| Crystal | Symmetry | Functional | Reflectivity for light of wavelength 450 nm [%] | Reflectivity for light of wavelength 550 nm [%] | Reflectivity for light of wavelength 633 nm [%] | Reflectivity for light of wavelength 650 nm [%] |
|---|---|---|---|---|---|---|
| Y<sub>4</sub>PtGa<sub>3</sub> | Pmm2 | r2SCAN | 38 | 49 | 53 | 52 |
| Ti2InC | R-3m | r2SCAN | 50 | 52 | 52 | 53 |
| VMn<sub>2</sub>Ru<sub>3</sub> | P4/mmm | r2SCAN | 63 | 64 | 62 | 62 |
| CaAg<sub>3</sub>Sb<sub>2</sub> | Immm | r2SCAN | 56 | 52 | 51 | 50 |